crystal, symmetry, case, functional, remark, result
amorphous indium zinc oxide with an atomic In:Zn ratio of 1:1, -, "O atom (bonded to 2 In and 1 Zn; to 1 In and 2 Zn without the defect; 2.36 Å from the defect) at interstitial H (charge -1; as H on metal; nearest metals Zn at 1.6 Å, In at 2.1 Å, In at 2.3 Å, Zn at 2.6 Å and Zn at 3.1 Å)", HSE06 on r2SCAN geometries, such values missed their lab check; a learned potential made the glass; usually not the lowest form at this charge; includes a lasting rearrangement of the glass, ¹⁷O quadrupolar coupling constant C_Q 3.85 MHz
low-density a-InGaZnO4 (ρ = 5.53 g/cm³), -, "Ga atom (neighbours O at 1.82, 1.86, 1.90 and 1.91 Å; nearest metal In at 3.03 Å), defect-free, quenched sample 4", r2SCAN ΔSCF, not checked against measurements; a learned potential made the glass, XPS chemical shift ΔE_b of the Ga 2p level relative to its mean in the defect-free film 0.21 eV
Nb, Im-3m, "Ti migration by the vacancy mechanism, on Nb's site, paired with a vacancy of Nb", r2SCAN, not checked against measurements, "migration barrier in all three dimensions 0.57 eV; peak energy of the highest impurity–vacancy exchange step, measured from the most strongly bound impurity–vacancy pair 0.53 eV; impurity–vacancy binding energy (positive if attractive) 0.13 eV"
Hf(CH3NCH2)(ads) on HfN(100) with Hf/N termination, -, -, optB88-vdW//rev-vdW-DF2, the same calculation in rev-vdW-DF2 missed its lab check; the program warned about an electronic state, "formation energy referenced to solid Hf and gas-phase CH4, NH3 and H2 1.99 eV"
an extra Ru atom in amorphous SiOCN with 11% H, -, mean over cells' lowest sites, HSE06 on r2SCAN geometries, not checked against measurements; the glass is a bond-switching model; inside a band, (+3/+2) triple donor level above the valence band -0.34 eV
"amorphous SiO2 of ordinary density, built by bond switching", -, one CO2 molecule, rev-vdW-DF2 on r2SCAN+rVV10 geometries, not checked against measurements; the glass is a bond-switching model, "overall permeation barrier along the optimal minimum-energy path (MEP) through the glass, referenced to the isolated gas species (5-cell median) 0.77 eV; 5-cell median of the bottleneck energy on the easiest diffusion path through the glass, relative to the most stable site 1.17 eV"
otherwise H-covered 4H-SiC(000-1) with bilayer steps, -, "reaction SiH2Cl* + H* → SiH2* + HCl(g) (elimination from an adsorbed fragment; the group's Cl leaves with the other site's H, and its Si atom bonds to that site) at an atom of a step's edge and the lower terrace's nearest (Si-SiH2Cl and C-H), 2.62 nm² cell", r2SCAN+rVV10, -, "zero-point correction to the activation barrier -0.18 eV; ΔE_ZPE of the reaction, with the products at infinite separation -0.14 eV"
hexagonal Ru, "P63/mmc, No. 194", "suspended (0001)-oriented film, 1.71 nm in thickness,, 8 atomic layers, with 7.9 O atoms/nm² adsorbed in an ordered layer on the top face", RPBE on rescaled r2SCAN geometries, this method missed its lab check on elements' work functions, (Φ_top + Φ_bottom)/2 5.18 eV
amorphous gallium zinc oxide with an atomic Ga:Zn ratio of 5:1, -, "O atom (bonded to 3 Ga; 2.61 Å from the defect) at an O vacancy holding one H (charge -1; as H on metal; the missing O was bonded to 2 Ga and 1 Zn; nearest metals Ga at 1.2 Å, Ga at 1.8 Å, Zn at 2.5 Å, Ga at 3.3 Å and Ga at 3.3 Å)", LAK on r2SCAN geometries, "such values missed their lab check; a learned potential made the glass; metals trap two of the electrons, and in HSE06 such forms are almost never as stable as charge +1", ¹⁷O quadrupolar coupling constant C_Q 4.87 MHz
ZrRuAs, P-62m, r2SCAN structure, HSE06 + Boltzmann transport with a constant mean free path, the same calculation in r2SCAN missed its lab check; so anisotropic that a polycrystal's value can lie far from the mean, n_H(295 K) from the magnitude of the mean Hall coefficient 1.04 ×10²² cm⁻³; 295 K Hall mobility per nm of MFP 3.17 cm² V⁻¹ s⁻¹
"thermal ALD of TaSi2 on Si-terminated TaSi2(10-12) from Ta((CH3)3CN)(N(CH3)2)3, then SiH4, then H2", -, "doses: 10 Pa for 2 s then 100 Pa for 10 s then 100 Pa for 10 s, with 5 s purges", a mean-field microkinetic model on rev-vdW-DF2 (worse than guessing on published processes), "this model missed its lab check; growth from the precursor alone may be false; the model has no sink for the precursor's carbon, so any that stays limits growth; saturation is unsure, as dense layers rebuild the surface; no growth of TaSi2, with solid Si3N4 favoured; that may be false, as this functional puts deposition too far uphill", net Si GPC at 100 °C 0.00 atoms/nm²; net Ta GPC at 100 °C 0.00 atoms/nm²
CH2CC adsorbed on Al-terminated Al3Ti(110), -, -, optB88-vdW//rev-vdW-DF2, the same calculation in rev-vdW-DF2 missed its lab check, "E_f (vs. CH4(g), H2(g)) 3.87 eV"
In, I4/mmm, "(001) surface, body-centred tetragonal structure, 17.7 Å slab, relaxed in the 1×1 cell, cut between atomic planes 2.52 Å apart, for the outermost In atom", r2SCAN, "in r2SCAN the structure is unstable, or nearly so, even before it's strained", atomic displacement along the outward surface normal from the bulk-truncated position -0.09 Å; in-plane displacement from the bulk position 0.00 Å; Bader charge 0.05 e; minimum In-In distance 3.227 Å
amorphous In-Ga-Zn oxide (In:Ga:Zn = 2:1:3), -, "Zn atom (bonded to 4 O at 1.94 to 2.02 Å), defect-free, quenched sample 1", HSE06 on r2SCAN geometries, "such values missed their lab check; a learned potential made the glass; the sign means little, as η is near 1", QCC C_Q for Zn-67 -13.8 MHz
Ge in place of one Ni atom 0.7 Å below the Ni-terminated δ-Ni2Si(100) surface, -, "axes b < a < c, Ge relaxes off the site", BEEF-vdW on rescaled rev-vdW-DF2 geometries, the same calculation in rev-vdW-DF2 missed its lab check on pure metals; the clean slab may be magnetic, "substitution energy ΔE_sub (Ge source: solid Ge, Ni sink: bulk ferromagnetic Ni) 0.13 eV"
bare Cu(111) surface, -, "reaction Hf(OiPr)4 → Hf(OiPr)3* + OiPr* (Hf(OiPr)4 = tetraisopropoxohafnium) at a full inhibitor layer of acetylacetone (enol) (bound by Hacac → C5H7O2* + ½ H2; 2.7 per nm²), less one molecule per cell,, 1.48 nm² cell", optB88-vdW//r2SCAN+rVV10, "not checked against measurements; a product has no bond to the surface, and might desorb; the inhibitors move aside, over an unknown barrier", energy change of reaction from isolated reactants to adsorbed products -1.90 eV
CHC(O)CCO adsorbed on Ir(211), -, -, r2SCAN+rVV10//rev-vdW-DF2, the same calculation in rev-vdW-DF2 missed its lab check, E_f [CH4(g)/H2O(g)/H2(g) reference] 5.61 eV
cleavage of the Ge–Ge bond in the Ge cluster model Ge(OH)3-GeH3 by aqueous HF2⁻, -, "3 further explicit waters, etchant at 1 mol/L, an alternative to the lowest path found, associative path", ωB97M-V/SMD//B3LYP-D4, this method missed its lab check; ωB97M-V's barriers for Ge and SiGe are far above those from measured etch rates, "free energy of activation ΔG_act (25 °C, max. rise from reactants or any prior minimum) 139.1 kJ/mol"
reaction of H3PO4 with SiH2(OSiH3)2 in water to give P(O)(OH)2(OSiH2OSiH3) and SiH3(OH), -, "undissociated molecules at 1 mol/L in pure water, no explicit solvent", LC-ωPBE-D3(BJ)/SMD//B3LYP-D4, checked against only a few measurements, G(products) − G(reactants) at 25 °C 9.8 kJ/mol
wurtzite-structure GaN with 12.5% cation-site occupancy by hafnium and 4.17% charge-compensating metal-site vacancies, -, "stress-free, one quasi-random Ga40Hf6N48 cell", r2SCAN, not checked against measurements, static k value perpendicular to the c-axis at fixed strain 10.13; static dielectric constant along c at fixed strain 16.00
"single Ag atom on S-deficient freestanding monolayer 1T-ZrS2, with a closest pair of S atoms removed from the top and bottom surfaces", -, "where it lands, in a periodic sheet of 46 atoms", r2SCAN+rVV10, -, highest occupied molecular orbital (HOMO) energy with respect to the vacuum on the atom's side of the sheet -5.10 eV; ε_LUMO relative to E_vac on the atom's side -4.99 eV
amorphous Si3N4, -, one Kr atom, transition-state theory on rev-vdW-DF2 on r2SCAN+rVV10 geometries, not checked against measurements; a learned potential made the glass; uncertain by an order of magnitude or more; a real film may be far more permeable; in some cells a lower path may be missing, "dilute-gas permeability at 25 °C (log10 of the value in mol/(m s Pa), median of 5 cells) -161.4; dilute-gas permeability at 200 °C (log10 of the value in mol/(m s Pa), median of 5 cells) -107.2; dilute-gas permeability at 400 °C (log10 of the value in mol/(m s Pa), median of 5 cells) -79.8; dilute-gas permeability at 900 °C (log10 of the value in mol/(m s Pa), median of 5 cells) -52.1"
"MFM capacitor at V = 0 (film: Pca21 Hf0.5Zr0.5O2 (111), both electrodes: Ru (0001))", -, "6 cation planes thick, ordered alloy, hcp Ru strained to fit the film, abrupt single-domain model, polarization counted from cubic fluorite, with 1/2 H added for each outermost cation at its top interface, polarized toward the top interface", r2SCAN+rVV10, not checked against measurements, "out-of-plane zero-field polarization of the structure at the film center, relative to cubic fluorite 34.3 μC/cm2; electric displacement field at the center of the film 34.6 μC/cm2; strain normal to the interface at the film's mid-thickness, taking bulk with the same in-plane lattice as zero -0.1 %; average out-of-plane polar cation–anion displacement in the bulk 0.17 Å"
cubic In2O3, -, "Cu dopant on an In site (Cu_In), charge +1, spin 3/2, on the In site with 6 O at a mean 2.18 Å, about C1 symmetry, nucleus: In with 6 O at 2.11 to 2.26 Å, 3.97 Å from the atom with the most spin", HSE06, the ground state is unsure; the isotropic part lacks core polarization, smallest-magnitude principal value of the ¹¹⁵In hyperfine tensor -50.6 MHz; intermediate-magnitude principal value of the ¹¹⁵In hyperfine tensor -52.0 MHz; largest-magnitude principal value of the ¹¹⁵In hyperfine tensor -54.7 MHz
180° domain wall lying on (11-20) in R3c LiNbO3, -, "the Y wall, at +3% biaxial strain across the polar axis", r2SCAN+rVV10, -, wall width 2ξ of a tanh profile 2.7 Å
AlN, P63mc, "ordered alloy with B on 1 of 8 Al sites, wurtzite structure, neutral Al7BN8 cell of symmetry P3m1, in tension along [0001], other stresses relaxed", r2SCAN, -, lateral strain ε_lat parallel to [2-1-10] at 1% axial extension -0.2 %; lateral strain ε_lat parallel to [2-1-10] at 2.5% axial extension -0.4 %; lateral strain ε_lat parallel to [2-1-10] at 5% axial extension -0.8 %; lateral strain ε_lat parallel to [2-1-10] at 6.2% axial extension -1.0 %; lateral strain ε_lat parallel to [2-1-10] at 7.5% axial extension -1.1 %; lateral strain ε_lat parallel to [2-1-10] at 8.1% axial extension -1.2 %
"Ge dangling bond with mixed back-bonding (two Si, one Ge) near SiO2-covered relaxed Si0.5Ge0.5(001)", -, 0.5 Å into the Si0.5Ge0.5 from interface 2, HSE06, one site in one model; this method failed its lab check on Si and SiC, "E(0/-1) − E_V, with E_V of Si0.5Ge0.5 0.14 eV; trap level (0/-1) below E_C of Si0.5Ge0.5 0.79 eV; (0/-1) charge transition level above the a-SiO2 VBM 4.40 eV; trap depth below the conduction band of amorphous SiO2, 0/-1 transition 3.07 eV"
regular Al–O bond near the interface between amorphous In3GaZn2O8 and amorphous Al2O3 on top of it, -, "0.0 Å into the amorphous Al2O3 from interface 1, total charge 0, reaction: among the atoms of Al-O + HF, a step that breaks Zn-O, Zn-O, O-H, O-Al and Al-O and forms Ga-O, Zn-O, Zn-O, Zn-O, O-H and Al-O", r2SCAN+rVV10, one path at one site in one model; a more direct path may be much lower; may include a change elsewhere in the stack; not checked against measurements, "forward barrier height 0.60 eV; activation energy for the reverse reaction, E_a,r 0.79 eV"
amorphous indium gallium oxide with an atomic In:Ga ratio of 1:1, -, "O atom (bonded to 2 In and 1 Ga at 1.90 to 2.10 Å), defect-free, quenched sample 1", r2SCAN, such values missed their lab check; a learned potential made the glass, ¹⁷O quadrupolar coupling constant C_Q 5.28 MHz; asymmetry parameter of the nuclear quadrupole interaction 0.59
zinc-blende InSb, F-43m, Ru on In's site, DD-RSH-CAM, this method missed its lab check, highest thermodynamically stable charge state 1 e; lowest stable charge state 0.00 e
a-In–Ga–Zn–O with cation ratio In:Ga:Zn = 3:1:1, -, "O atom (bonded to 2 In and 1 Zn; 3.06 Å from the defect) at interstitial H (charge -1; as a hydroxyl; nearest metals In at 2.7 Å, In at 2.8 Å, In at 2.9 Å, In at 3.0 Å and Zn at 3.1 Å)", HSE06 on r2SCAN geometries, "such values missed their lab check; a learned potential made the glass; metals trap two of the electrons, and in HSE06 such forms are almost never as stable as charge +1; includes a lasting rearrangement of the glass", ¹⁷O quadrupolar coupling constant C_Q 4.73 MHz
isolated neutral Br–Tl atom pair, -, "lowest electronic state found, head-on collision, by centre-of-mass energy", scalar-relativistic PBE0, "not checked against measurements; lacks spin-orbit coupling, which matters here", r_min(E = 1 eV) 1.942 Å; r_min(E = 3 eV) 1.868 Å; r_min(E = 10 eV) 1.703 Å; r_min(E = 30 eV) 1.480 Å; r_min(E = 100 eV) 1.201 Å